DFT results

When a gallium vacancy near the interface of HfO₂ with the (110) surface of GaAs (3.3 Å into the GaAs from interface 2, the lower (110) face of GaAs against HfO2, at a site bonded to 4 As) is calculated with HSE06 (remark: one site in one model; a metastable level; a broken-symmetry spin state; this method missed its lab check; includes rebonding), the defect transition level above the valence band of GaAs for charge 0 → -1, without lattice relaxation after the transition is 0.74 eV, the energy gained by relaxing the defect in charge state -1 from the geometry of charge state 0 is 0.60 eV and the mass-weighted displacement ΔQ between charge states 0 and -1 is 7.8 amu^½ Å.